We ran RPBE//r2SCAN+rVV10 on the reaction SiCl4(g) → SiCl3* + Cl* (dissociative adsorption) at two neighbouring atoms of a step's edge (bare Si and bare Si) on otherwise H-saturated Si(001)(2×1) containing SB steps without rebonding (A = 4.73 nm² per surface cell) (remark: not checked against measurements) and found that its adsorption energy before reaction (negative if bound) is 0.25 eV and its reaction energy (from the separated reactants to the product) is -0.99 eV.

When the etch step (*O)3SiF + HCOOH(g) → (*O)2SiF(OCHO) + *OH (HCOOH breaking the Si-O back bond) on α-cristobalite SiO2(101) with 4.9 single silanols per nm² (1.63 nm² cell) is calculated with HSE06-D3(BJ)//r2SCAN+rVV10 with a ωB97M-V cluster correction (remark: not checked against measurements), the adsorption energy before reaction (negative if bound) is -0.68 eV and the reaction energy (from the separated reactants to the product) is 0.62 eV.